| crystal | space group | system | theory | result |
|---|---|---|---|---|
| alpha-quartz-type FePO4 | P3121 | - | r²SCAN+U | mass-specific isochoric heat capacity at 298 K 0.646 J g⁻¹ K⁻¹ |
| CsSn2Br5 | I4/mcm | electrons | r²SCAN+SOC | max. power factor/τ (Seebeck magnitude ≥ 100 μV/K, T = 300 K) 7.1 ×10¹⁰ W/(m K² s); max. power factor/τ (Seebeck magnitude ≥ 100 μV/K, T = 600 K) 14 ×10¹⁰ W/(m K² s) |
| CaMnOSe | Cmc2_1, no. 36 | - | DFT-r2SCAN | √⟨u_a²⟩ of O at 298 K 0.100 Å; r.m.s. amplitude of vibration of oxygen parallel to the b axis at 298 K 0.097 Å; √⟨u_c²⟩ of O at 298 K 0.097 Å; √⟨u_a²⟩ of Se at 298 K 0.095 Å; r.m.s. amplitude of vibration of selenium parallel to the b axis at 298 K 0.110 Å; √⟨u_c²⟩ of Se at 298 K 0.093 Å |
| CLa2O5 | Ama2, no. 40 | conduction-band electrons | r²SCAN+SOC | Seebeck coefficient S at T = 600 K and doping concentration 1e+18 cm⁻³ -694 μV K⁻¹; Seebeck coefficient S at T = 600 K and doping concentration 1e+19 cm⁻³ -496 μV K⁻¹; Seebeck coefficient S at T = 600 K and doping concentration 1e+20 cm⁻³ -300 μV K⁻¹; Seebeck coefficient S at T = 600 K and doping concentration 1e+21 cm⁻³ -116 μV K⁻¹ |